First-principles data

We ran r²SCAN (on a learned potential's structures, which DFT didn't relax again where its forces were small, with any size correction from that potential's own relaxations) on Al (space group Fm-3m, #225) (ion: Al, by: vacancy, directions: 1) and found that its migration energy for vacancy-mediated Al diffusion along the most favorable pathway is 0.76 eV.